Computed values

1. orthorhombic GaLa2Pd3 (Fmmm): r²SCAN shortest Pd–Ga distance 2.48 Å, shortest La–Pd distance 3.16 Å
2. tetragonal Co5MgZr4 (P4/mmm): r²SCAN interband contribution to ε_2 at 0.5 eV 50, interband contribution to ε_2 at 0.75 eV 40, interband contribution to ε_2 at 1 eV 21, interband contribution to ε_2 at 1.25 eV 19, interband contribution to ε_2 at 1.5 eV 20, interband contribution to ε_2 at 2 eV 18
3. Ba3Ga2 (C2/c): r²SCAN average net Bader charge per Ba atom 0.98 e, average net Bader charge per Ga atom -1.48 e
4. tetragonal BeCN2 (I-4m2): r²SCAN m_h* (ab plane) 1.3 m_0, m*_h,∥c 0.46 m_0
5. monoclinic Ag2Cs2Te4U (C2/m): r2SCAN+rVV10 shifted to the HSE06 gap long-wavelength refractive index 2.60, ion-clamped dielectric constant 6.79, refractive index n (λ = 589 nm) 3.15, optical birefringence (λ → ∞) 0.276, refractive-index anisotropy at 589 nm 0.697, direct absorption edge (α = 1 μm⁻¹) 1.66 eV
6. Na3In3TcO8 (R-3m): r²SCAN shortest Tc–O distance 2.04 Å, shortest In–O distance 2.18 Å, shortest Na–O distance 2.43 Å
7. orthorhombic Br5In2PbRb (Cmc2_1): r2SCAN+rVV10 average net Bader charge per Rb atom 0.85 e, average net Bader charge per Pb atom 1.19 e, average net Bader charge per In atom 0.72 e, average net Bader charge per Br atom -0.70 e
8. hexagonal CoSbSc (P6_3mc): r²SCAN largest sphere-integrated spin magnetisation 1.14 μ_B, min E(other magnetic orders) − min E(altermagnetic orders) -39 meV per magnetic atom
9. monoclinic (NH4)2SrFe(CN)6 (P2_1/c): r2SCAN+rVV10 bandgap pressure coefficient α_P 10.7 meV/GPa, calculated dE_g/d ln V -0.37 eV, calculated volume deformation potential of the minimum direct band gap -0.37 eV, bulk modulus 34.9 GPa
10. SrYIn2 (P4/mmm): r²SCAN perceptual lightness L* 83, redness (a*) -1, CIE b* -3, C*_ab 4
11. Fe2CoCuN (P4/mmm): r²SCAN number of electrons in occupied 3d states per Fe atom 6.6, mean energy of the filled iron 3d states measured from the Fermi level -3.19 eV, number of electrons in occupied 3d states per Co atom 7.7, mean energy of the filled cobalt 3d states measured from the Fermi level -2.63 eV, number of electrons in occupied 3d states per Cu atom 9.7, mean energy of the filled copper 3d states measured from the Fermi level -3.09 eV
12. triclinic C8H12Cl2N4Zn (P-1): r2SCAN+rVV10 electron effective mass m_n* (density of states) 4.2 m_0, effective density of states in the conduction band at 300 K 2.2e+20 per cm³, energy offset of the second conduction band from the first 0.25 eV, hole effective mass m_h* 6.9 m_0, hole density-of-states effective mass 8.1 m_0, valence band effective density of states N_v at 300 K 5.8e+20 per cm³